First-principles data

Formula; Space group; Theory; Elastic tensor component C13 [GPa]; Elastic tensor component C33 [GPa]; Elastic tensor component C44 [GPa]; ν_H; Polycrystalline longitudinal sound velocity [km/s]; Transverse elastic wave velocity in the polycrystal [km/s]
TiSi3C4; P3m1; GFN1-xTB (tight binding); 97.51; 337.0; 61.66; 0.292; 9.698; 5.256